Calculated properties

When LiCdInSe3 (space group Cm) (+2% biaxial strain in the (010) plane) is calculated with DFT (PBEsol), the theoretical bandgap energy is 0.95 eV.
We ran DFT (PBEsol) on NiCoFe<sub>2</sub>Ti (space group P4mm, #99) and found that its theoretical bandgap energy is 0.00 eV.
When C<sub>4</sub>H<sub>5</sub>N<sub>3</sub>O<sub>2</sub> (space group P1, #1) (under uniaxial strain of -2% in the [010] direction) is calculated with DD-r²SCANH, the theoretical bandgap energy is 4.97 eV.
When C48H20Cl4 (space group P-1) is calculated with DFT (LDA), the theoretical bandgap energy is 2.07 eV.